Calculated properties

KPrS2 [R-3m] / PBEsol / mean Fermi velocity 0.464 10⁵ m/s / spin polarisation near the Fermi level 100 % / largest spin moment on one atom 1.977 μB
VPd2Cu [P4/mmm] / PBEsol (remark: doubtful) / mean Fermi velocity 3.398 10⁵ m/s
BaBi3 [Pm-3m] / r2SCAN (remark: doubtful) / mean Fermi velocity 7.116 10⁵ m/s
RuNiCu2 [R3m] / HSE06 / mean Fermi velocity 5.463 10⁵ m/s